Simulation summary

We ran HISS on a N substitutional on O in anatase TiO$_2$ in No. 141 (μ$_{tot}$(q = +7) = 0 μB, μ$_{tot}$(q = +6) = 1 μB) (remark: it has rearranged away from the named sites; the same atoms are lower as another defect; one charge is never the lowest (negative U); an unsure charge correction; the host also self-traps holes; such values missed their lab check) and found that its vertical optical emission energy, defect to valence band, charge +6 before capture is 0.19 eV and its E$_{opt}$ (vertical), hole photoionization to the valence band from charge +7 is 4.11 eV.
We ran transition-state theory on r2SCAN+rVV10 on an adsorbed Ru monomer on compressively strained Au(111) (1.5%, biaxial) (remark: not checked against measurements; only a scale, as the barrier is under 3 kT) and found that its hopping rate per path in the easiest direction at 25 °C is 2.9e+11 s⁻¹, its hopping rate per path in the easiest direction at 100 °C is 4.4e+11 s⁻¹, its hopping rate per path in the easiest direction at 250 °C is 7e+11 s⁻¹ and its hopping rate per path in the easiest direction at 400 °C is 9.1e+11 s⁻¹.
We ran DD-PBE0 on HSE06 geometries on a Ta substitutional on Si in zinc blende SiGe in No. 216 (an ordered alloy, charge 0, spin 1/2, about D2d symmetry, nucleus: Ta with 4 Ge at 2.53 Å, part of the defect and with the most spin) and found that its N↑ − N↓ in the atom's Voronoi cell is 0.727 electrons.
When a Si atom (in C3H9Si; bonded to 3 C, and to O of the surface) of reacted SiMe3(NHSiMe3) (split into C3H10NSi (on Hf) and C3H9Si (on O)) on pristine monoclinic HfO$_2$(001) (θ = 0.95 nm⁻²) is calculated with HSE06 ΔSCF on r2SCAN+rVV10 geometries (remark: not checked against measurements; the surface is metastable, as it has a lower form; other products may be lower), the shift in Si 2p3/2 binding energy relative to Si bonded to N and 3 C in SiMe3(NHSiMe3) gas is 0.52 eV.
We ran r2SCAN+rVV10 on Bi2 cluster adsorbed on clean NiAl(110) (energetically preferred flat adsorption geometry) and found that its shortest Bi-Bi distance in the cluster is 3.59 angstrom, its nearest-neighbour distance to surface Ni is 2.64 angstrom, its Σq_Bader over the cluster atoms is -0.24 e, its net spin magnetisation of the cluster by Hirshfeld partitioning is 0.0 Bohr magnetons and its adhesion energy relative to the free cluster frozen in its supported geometry (positive = bound) is 5.99 eV.
When SiH$_3$Cl* on Si-terminated tetragonal MoSi$_2$(112) with I* preadsorbed at 5.6 nm⁻² (surface cell area 1.24 nm²) is calculated with rev-vdW-DF2 (remark: this method missed its lab check on clean surfaces; the surface itself rearranges), the E$_{ad}$ (negative = bound) is -0.21 eV and the ΔE$_{ads}$ relative to the clean surface (positive = weaker adsorption) is 0.13 eV.
When W diffusing by the vacancy mechanism in PtAl$_2$ intermetallic in No. 225 (substitutional on the Al site, paired with V_Al) is calculated with r2SCAN meta-GGA (remark: this method missed its lab check), the diffusion activation energy at constant vacancy concentration is 1.67 eV.
When the reaction SiBr$_3$CH$_3$* → SiBr$_3$* + CH$_3$* on Si/Ti-terminated C54-TiSi$_2$(131) (axes a < b < c) is calculated with harmonic transition-state theory on rev-vdW-DF2 (remark: this method missed its lab check on barriers; only an estimate, as no saddle converged; further bonds break past the saddle), the log10(k$_1$/s⁻¹), forward step, T = 200 °C is 7.2, the log10(k$_1$/s⁻¹), forward step, T = 300 °C is 8.1, the log10(k$_1$/s⁻¹), forward step, T = 400 °C is 8.7, the lg(k$_{rev}$/s⁻¹) at 300 °C, site-normalised, unit coverages is -2.5 and the log10 of the reaction probability per gas-surface collision at 300 °C is 0.0.
When an N vacancy in the interfacial region of pseudomorphic Al$_{0.5}$Ga$_{0.5}$N on GaN(0001) (3.6 Å into GaN from interface 2, N-polarity (000$\bar{1}$) face of GaN touching Al$_{0.5}$Ga$_{0.5}$N, 4 bonds to Ga) is calculated with HSE06 hybrid DFT (remark: one site in one model), the M$_{tot}$ (spin) for charge state +2 is 1 Bohr magnetons, the minimum gallium–gallium separation across the vacancy in the +2 charge state is 3.50 angstrom and the max. Hirshfeld spin per atom (Ga, q = +2) is 0.16 Bohr magnetons.
When the second intermediate in the aqueous cleavage of the Si-Ge bond of SiH-Ge at a corner of a ten-atom cage cut from silicon and capped with H, as on a (111) face, with Si elsewhere (a cluster model of SiGe) by HF (3 further explicit waters, etchant at 1 mol/L, associative path; at this point: with the bond broken and a new group on the center) is calculated with ωB97M-V/SMD//B3LYP-D4, the WBI(Si–Ge_leaving) is 0.06, the IAO atomic charge at the Si centre is 0.70 e, the leaving-germanium IAO charge is -0.29 e and the Wiberg bond order (WBO) of the new silicon–fluorine bond is 0.54.
When the reaction SiH2Cl2* → SiHCl2* + H* on Ni-terminated δ-Ni2Si(100) (axes b < a < c) precovered with 2.9 PF3 per nm² (1.05 nm² cell) is calculated with harmonic transition-state theory on rev-vdW-DF2 (remark: this method missed its lab check on clean surfaces' barriers; the layer rearranges into a higher form than its reference, and a lower one may exist; it may split as it lands), the log10(k$_1$/s⁻¹), forward step, T = 200 °C is 12.9, the log10(k$_1$/s⁻¹), forward step, T = 300 °C is 13.0 and the log10(k$_1$/s⁻¹), forward step, T = 400 °C is 13.0.
When the recoil ejection of MgF from the surface of initially bare MgO(100), then modified (O replaced by 2 F: 5.7 per nm²) (kick along the outward normal to the group MgF as a whole with ligands that it shared with its neighbours, which has 1 Mg-O, 3 Mg-F and 2 F-Mg bonds to the surface and whose Mg lies 0.16 Å below the highest atom, 1.41 nm² cell at 0 K) is calculated with RPBE on r2SCAN geometries (remark: not checked against measurements), the energy cost of removing a neutral MgF group with both fragment and surface held rigid is 8.30 eV.
We ran HSE06 hybrid DFT on a gallium vacancy near the interface of SiO$_2$ with the two polar faces of Al$_{0.25}$Ga$_{0.75}$N (3.9 Å into Al$_{0.25}$Ga$_{0.75}$N from interface 2, N-face Al$_{0.25}$Ga$_{0.75}$N (000$\bar{1}$) / SiO$_2$, 4-fold N coordination) (remark: one site in one model; this method missed its lab check) and found that its position of the vertical 0 → -1 level above the top of the valence band of Al$_{0.25}$Ga$_{0.75}$N is 2.16 eV, its E(q = -1, geometry of q = 0) − E(q = -1, relaxed geometry) is 0.69 eV, its position of the vertical -1 → 0 level above the top of the valence band of Al$_{0.25}$Ga$_{0.75}$N is 0.87 eV, its E(q = 0, geometry of q = -1) − E(q = 0, relaxed geometry) is 0.61 eV and its mass-weighted atomic displacement on charge capture or emission, ΔQ (0/-1) is 5.0 amu^½ Å.
We ran G0W0@ωB97X-D3(BJ)//ωB97X-D3(BJ) on gaseous ScF2 (name: scandium difluoride) (remark: not checked against measurements) and found that its IE of occupied level 1, numbered from the top with degenerate levels merged is 7.0 eV, its IE of occupied level 2, numbered from the top with degenerate levels merged is 14.1 eV, its IE of occupied level 3, numbered from the top with degenerate levels merged is 14.3 eV, its IE of occupied level 4, numbered from the top with degenerate levels merged is 14.6 eV, its IE of occupied level 5, numbered from the top with degenerate levels merged is 14.9 eV and its IE of occupied level 6, numbered from the top with degenerate levels merged is 34.5 eV.
When an In atom (bonded to 5 O at 2.10 to 2.24 Å) in amorphous In-Ga oxide (In:Ga = 3:1) (defect-free, quenched sample 7) is calculated with r2SCAN meta-GGA (remark: such values missed their lab check, which had only other elements; a learned potential made the glass; the sign means little, as η is near 1), the C_Q(¹¹⁵In) is -238 MHz and the quadrupolar asymmetry parameter η$_Q$ is 0.96.
When ScHCl$_2$ + BH$_3$ → ScH$_2$Cl + BH$_2$Cl (gas-phase ligand exchange) is calculated with CCSD(T)//ωB97X-D3(BJ) (remark: not checked against measurements), the 298 K reaction enthalpy is 133.9 kJ mol⁻¹.